Simulation summary

CaPd<sub>4</sub>Ga<sub>6</sub> [P-6m2, No. 187], Au<sub>Pd</sub> center (9-fold site), substituted fraction x = 1/12
functional: HSE
substitution energy: 1.0 eV

Ti<sub>3</sub>CrAl<sub>2</sub>C<sub>2</sub> [P3m1, No. 156], Zr<sub>Ti</sub> center (site 3 of 3), substituted fraction x = 1/12
functional: r²SCAN
substitution energy: 0.6 eV